First-principles data

Task: estimate the LAK on r²SCAN geometries result for an O atom (neighbours Zn at 1.94 Å (which has 4 O), Zn at 1.95 Å (4 O), In at 2.03 Å (5 O); 2.83 Å from the defect) at an O vacancy holding one H (charge -1; as H on metal; the missing O was bonded to 1 In, 1 Ga and 1 Zn; nearest metals Zn at 1.6 Å, Ga at 2.0 Å, In at 2.5 Å, Ga at 3.2 Å and Zn at 3.7 Å) in amorphous InGaZnO4 of low density (4.75 g/cm³) (remark: such values missed their lab check; a learned potential made the glass; metals trap two of the electrons, and in HSE06 such forms are almost never as stable as charge +1; the sign means little, as η is near 1).
Answer: C_Q(¹⁷O) 3.71 MHz and EFG tensor asymmetry 0.91

Q: What does HSE06 (relaxed in HSE06) + transition-state theory with r²SCAN prefactors give for interstitial H in amorphous In-Zn-O with an In/Zn atomic ratio of 5/1 (mean over sites) (remark: a learned potential made the glass; not checked against measurements; in r2SCAN it would probably ionise first at most sites; a larger cell would probably lower r2SCAN's barrier at some sites)?
A: The log₁₀ Γ (Γ in s⁻¹), minimum-barrier H hop between metal sites, charge -1, T = 100 °C is 1.8, the log₁₀ Γ (Γ in s⁻¹), minimum-barrier H hop between metal sites, charge -1, T = 250 °C is 5.0 and the log₁₀ Γ (Γ in s⁻¹), minimum-barrier H hop between metal sites, charge -1, T = 400 °C is 6.8.